First-principles data

compound, symmetry, functional, shortest Bi–X distance (X in the first shell) [Å], d_max from Bi to its first coordination shell [Å]
BiSb3S4Te2, Cm, r2SCAN+D3(BJ), 2.807, 2.896
BiSb3S6, Cm, rVV10, 2.814, 2.935
In2BiSbSe4, P2/m, DFT (r2SCAN), 2.978, 2.979